Q: What does r²SCAN give for melilite-type Eu2N7P3?
A: The plasma frequency ωp is 0.49 eV, the √⟨v_F²⟩ is 0.98 ×10⁵ m/s, the bulk resistivity × electron mean free path is 231 ×10⁻¹⁶ Ω m², the lowest plasma frequency ωp is 0.44 eV, the maximum plasma frequency is 0.58 eV and the resistivity scaling figure of merit ρλ for the best axis is 190 ×10⁻¹⁶ Ω m².

Q: What does r2SCAN shifted to the HSE06 gap give for BaCuF5 [Immm]?
A: The calculated E_onset − Eg is 1.27 eV, the direct absorption onset at α = 10 μm⁻¹ is 3.79 eV, the α_dir(589 nm) is 0.00 per μm and the ideal solar conversion efficiency of a 0.5 micron thick PV cell without phonon-assisted absorption is 2.7 %.

Task: estimate the HSE06 result for AsLiSn [R-3m, No. 166].
Answer: calculated fundamental gap including spin–orbit effects 0.00 eV

Q: What does r2SCAN+U+rVV10 give for Cl8FeIn2 [C2/m, No. 12]?
A: The ΔEf is -1.2 eV atom⁻¹.

Task: estimate the r²SCAN result for BaAgGa2 [R-3m].
Answer: ΔEf -0.4 eV atom⁻¹

Q: What does r²SCAN give for MoScSi [Pnma, No. 62]?
A: The reflectance at 450 nm is 52 %, the reflectance at 550 nm is 51 %, the reflectance at 633 nm is 54 % and the reflectance at 650 nm is 53 %.

Task: estimate the r²SCAN result for CuLaZn4 [P-6m2, No. 187].
Answer: reflectance at 450 nm 63 %, reflectance at 550 nm 58 %, reflectance at 633 nm 56 % and reflectance at 650 nm 56 %

Task: estimate the r2SCAN+rVV10 result for C8H13CdCl2N5O4 [P-1, No. 2].
Answer: linear pressure coefficient of Eg -56.3 meV/GPa, calculated change in band gap per unit volumetric strain 1.17 eV, calculated volume deformation potential of the minimum direct band gap 1.17 eV and incompressibility K 20.8 GPa

Q: What does r2SCAN+U+rVV10 give for Br3CrTl [Pm-3m, No. 221]?
A: The N(EF) with SOC is 0.16 per eV per atom.

Q: What does r²SCAN give for MgPt4Sc3 [P4/mmm, No. 123]?
A: The principal EFG component Vzz at the Mg site is 0.07 ×10²¹ V/m², the Mg quadrupolar asymmetry parameter ηQ is 0.00, the magnitude of the Mg quadrupole coupling constant is 0.356 MHz and the highest pure quadrupole resonance frequency of magnesium is 0.107 MHz.

Q: What does r²SCAN give for FeSn3Sr [I4mm, No. 107]?
A: The volume-specific absorption cross-section σ_abs/V of a small sphere in H₂O (400–700 nm) is 15 μm²/μm³ and the volume-specific absorption cross-section σ_abs/V of a small sphere in H₂O (700–1350 nm) is 5.7 μm²/μm³.

Q: What does r2SCAN+rVV10 give for S4Se2TaV2 [P3m1, No. 156]?
A: The plasma frequency ωp is 1.47 eV, the √⟨v_F²⟩ is 2.87 ×10⁵ m/s, the bulk resistivity × electron mean free path is 68.4 ×10⁻¹⁶ Ω m², the lowest plasma frequency ωp is 0.18 eV, the maximum plasma frequency is 1.79 eV and the resistivity scaling figure of merit ρλ for the best axis is 45.8 ×10⁻¹⁶ Ω m².

Q: What does r2SCAN+rVV10 give for BiCu2Te2 [P63/mmc]?
A: The ΔEf is -0.1 eV atom⁻¹.

Q: What does r²SCAN give for Cr3Na3Se8Ti [R-3m, No. 166]?
A: The hole effective mass mh* in the (001) plane is 0.64 m₀ and the c-axis hole effective mass is 13 m₀.

Task: estimate the r²SCAN result for AlNb [P4/mmm, No. 123].
Answer: plasma frequency ωp 5.89 eV, √⟨v_F²⟩ 6.52 ×10⁵ m/s, bulk resistivity × electron mean free path 10.1 ×10⁻¹⁶ Ω m², lowest plasma frequency ωp 5.37 eV, maximum plasma frequency 6.81 eV and resistivity scaling figure of merit ρλ for the best axis 8.17 ×10⁻¹⁶ Ω m²

Q: What does r²SCAN give for AlHf3Ir2NiZn2 [Amm2, No. 38]?
A: The Hf 5d partial density of states at the Fermi level per eV per Hf atom is 0.74, the Ni 3d partial density of states at the Fermi level per eV per Ni atom is 0.41, the Ir 5d partial density of states at the Fermi level per eV per Ir atom is 0.33, the Zn 3d partial density of states at the Fermi level per eV per Zn atom is 0.012 and the Al 3p partial density of states at the Fermi level per eV per Al atom is 0.43.

Task: estimate the r2SCAN+rVV10 result for Br20GeRb8Zr6 [Fm-3m, No. 225].
Answer: E above hull 22 meV atom⁻¹, crystal binding energy relative to isolated atoms 3.90 eV atom⁻¹ and mass density 4.23 g/cm³

Q: What does r²SCAN give for Co2Zr3 [Immm, No. 71]?
A: The plasma frequency ωp is 3.48 eV, the √⟨v_F²⟩ is 2.96 ×10⁵ m/s, the bulk resistivity × electron mean free path is 12.7 ×10⁻¹⁶ Ω m², the lowest plasma frequency ωp is 3.28 eV, the maximum plasma frequency is 3.59 eV and the resistivity scaling figure of merit ρλ for the best axis is 11.4 ×10⁻¹⁶ Ω m².

Task: estimate the r2SCAN+U result for KCo(HCO2)3 [P6322, No. 182].
Answer: linear pressure coefficient of Eg -19.7 meV/GPa, calculated change in band gap per unit volumetric strain 0.66 eV, calculated volume deformation potential of the minimum direct band gap 0.55 eV, relative change in magnetic moment per unit volumetric strain, (dM/M)/(dV/V) 0.00 and incompressibility K 33.2 GPa

Task: estimate the r²SCAN result for Se6Ta3V [P6322, No. 182].
Answer: magnetic moment 0.0 μB/atom

Q: What does HSE06 give for CsCuF6 [R-3m]?
A: The calculated minimum direct energy gap is 2.76 eV and the calculated fundamental gap including spin–orbit effects is 2.68 eV.

Task: estimate the r²SCAN result for GaMgZnZr [Pmmm, No. 47].
Answer: unscreened Drude plasma frequency ħω_p 4.72 eV, minimum Drude plasma frequency over polarization directions 4.16 eV, lowest plasmon energy 14.79 eV, solar energy absorption of an opaque layer 47 %, luminous transmittance T_lum for a 10 nm thin film 26 % and width of the hyperbolic region 0.00 eV

Task: estimate the HSE06 result for LaS6Sr2U [P21/c, No. 14].
Answer: calculated bandgap 2.6 eV

Q: What does r²SCAN give for La3Cu2Al4 [C2/m]?
A: The elastic stiffness C46 is 4.5 GPa.

Task: estimate the r²SCAN result for ErGePd [Imm2, No. 44].
Answer: plasma frequency ωp 3.06 eV, √⟨v_F²⟩ 4.33 ×10⁵ m/s, bulk resistivity × electron mean free path 26.5 ×10⁻¹⁶ Ω m², lowest plasma frequency ωp 2.13 eV, maximum plasma frequency 3.99 eV and resistivity scaling figure of merit ρλ for the best axis 14.7 ×10⁻¹⁶ Ω m²

Task: estimate the r²SCAN result for C3Hf4S3Ti2 [C2/c, No. 15].
Answer: plasma frequency ωp 2.78 eV, √⟨v_F²⟩ 4.75 ×10⁵ m/s, bulk resistivity × electron mean free path 32.3 ×10⁻¹⁶ Ω m², lowest plasma frequency ωp 1.89 eV, maximum plasma frequency 3.13 eV and resistivity scaling figure of merit ρλ for the best axis 25.8 ×10⁻¹⁶ Ω m²

Task: estimate the r²SCAN result for Cs4KReO6 [C2/m].
Answer: mh* (4° from a*) 5.5 m₀, b-axis hole effective mass 5.7 m₀ and hole effective mass at 4° from the c axis 8.9 m₀

Q: What does r2SCAN+rVV10 give for BrINaTl [R3m, No. 160]?
A: The NN Na–Br separation is 2.98 Å, the NN Na–I separation is 3.20 Å and the NN Tl–Br separation is 3.38 Å.

Q: What does r2SCAN+rVV10 give for AuCs3S2 [R-3c, No. 167]?
A: The calculated bandgap is 2.5 eV.

Task: estimate the r²SCAN result for LiTh2Ir4Si3 [P-4m2].
Answer: average Bader volume of Li 2.9 Å^3, average Bader volume of Th 20.4 Å^3, average Bader volume of Ir 23.4 Å^3 and average Bader volume of Si 11.6 Å^3

Task: estimate the r²SCAN result for Co2Si2Zr [I4/mmm, No. 139].
Answer: mean atoms-in-molecules (AIM) charge on Zr 1.70 e, mean atoms-in-molecules (AIM) charge on Co -0.70 e and mean atoms-in-molecules (AIM) charge on Si -0.15 e

Task: estimate the r2SCAN+rVV10 result for F3H2Li [Pnma, No. 62].
Answer: in-plane me* 0.66 m₀, me* (DOS) 0.66 m₀, CB effective density of states at 300 K 1.3e+19 cm^-3, gap to the next-higher conduction band 1.15 eV, hole effective mass 4.8 m₀ and in-plane hole effective mass 3.7 m₀